Computed values

## unmodified WO3(001) in the monoclinic phase, ordered monolayer of the phosphonic acid C11H25O4P (R-PO(OH)2 → RPO3H* + H*, R = 11-hydroxyundecyl, H* on a surface anion), molecules packed at 3.69 per nm², 2 to a cell
rev-vdW-DF2 results
remark: this kind of calculation missed its lab check; such changes were mostly too negative; protons moved, so the layer isn't quite the equation's product
change in work function on coating (the step in the vacuum level, with no band bending): -1.78 eV

## unmodified copper (100), ordered monolayer of the phosphonic acid C18H39O3P (R-PO(OH)2 → RPO3* + H2, R = octadecyl), molecules packed at 4.51 per nm², 2 to a cell
rev-vdW-DF2 results
remark: this kind of calculation missed its lab check; such changes were mostly too negative
change in work function on coating: -0.04 eV

## α-quartz SiO2(0001) with 9.7 geminal silanols per nm², ordered monolayer of the silanetriol C6H7F9O3Si (O-H* + R-Si(OH)3 → O-Si(OH)2R* + H2O, R = 1H,1H,2H,2H-perfluorohexyl), 2.44 molecules per nm², 1 per cell
BEEF-vdW on rev-vdW-DF2 geometries results
remark: this kind of calculation missed its lab check; such changes were mostly too negative; the silanes aren't cross-linked
change in work function on coating (the step in the vacuum level, with no band bending): 1.00 eV

## bare (0001)-oriented α-Al2O3 substrate, ordered monolayer of the phosphonic acid C11H25O3P (R-PO(OH)2 → RPO3H* + H*, R = undecyl, H* on a surface anion), molecules packed at 3.41 per nm², 2 to a cell
optB88-vdW on rev-vdW-DF2 geometries results
remark: this kind of calculation missed its lab check; such changes were mostly too negative; protons moved, so the layer isn't quite the equation's product; includes a rearrangement of the surface
change in work function on coating (the step in the vacuum level, with no band bending): 0.06 eV

## bare (101) surface of anatase TiO2, ordered monolayer of the alcohol C8H18O (R-OH → RO* + H*, R = octyl, H* on a surface anion), molecules packed at 2.58 per nm², 1 to a cell
BEEF-vdW on rev-vdW-DF2 geometries results
remark: this kind of calculation missed its lab check; such changes were mostly too negative; protons moved, so the layer isn't quite the equation's product
change in work function on coating (the step in the vacuum level, with no band bending): -1.33 eV

## unmodified ruthenium (0001), ordered monolayer of the phosphonic acid C12H24F3O3P (R-PO(OH)2 → RPO3H* + ½ H2, R = 12,12,12-trifluorododecyl), molecules packed at 4.54 per nm², 2 to a cell
rev-vdW-DF2 results
remark: this kind of calculation missed its lab check; such changes were mostly too negative
change in work function on coating: -1.21 eV

## bare Cu2O(111), ordered monolayer of the sulfonic acid C4H10O3S (R-SO3H → RSO3* + H*, R = butyl, H* on a surface anion), 3.23 molecules per nm², 1 per cell
BEEF-vdW on rev-vdW-DF2 geometries results
remark: this kind of calculation missed its lab check; such changes were mostly too negative; a non-stoichiometric surface may be more stable; includes a rearrangement of the surface
change in work function on coating (the step in the vacuum level, with no band bending): -0.71 eV

## bare Au(111), ordered monolayer of the carboxylic acid C19H38O2 (R-COOH → RCOO* + ½ H2, R = octadecyl), 4.58 molecules per nm², 1 per cell
rev-vdW-DF2 results
remark: this kind of calculation missed its lab check; such changes were mostly too negative; without the herringbone reconstruction
change in work function on coating: -0.88 eV